Q: What does DD-PBE0 on HSE06 geometries give for Li_C in C (space group #227) (charge 0, spin 3/2, about C3v symmetry, nucleus: C with 3 C at 1.48 Å and 1 Li at 1.74 Å, with the most spin)?
A: The isotropic ¹³C hyperfine coupling constant is 26.3 MHz, the dipolar ¹³C hyperfine coupling constant T (A∥ = a_iso + 2T) is 21.5 MHz and the net spin within the atom's Voronoi cell is 0.510 electrons.

Q: What does DD-PBE0 on HSE06 geometries give for vanadium on the silicon site neighboring interstitial carbon in 4H-SiC (space group #186) (4H polytype, charge 0, spin 1/2, on the quasi-cubic site of Si, about Cs symmetry, nucleus: C with 1 C at 1.34 Å, 1 Si at 1.75 Å and 1 V at 1.87 Å, part of the defect, 1.87 Å from the atom with the most spin)?
A: The isotropic ¹³C hyperfine coupling constant is 1.05 MHz, the dipolar ¹³C hyperfine coupling constant T (A∥ = a_iso + 2T) is 12.3 MHz and the net spin within the atom's Voronoi cell is 0.133 electrons.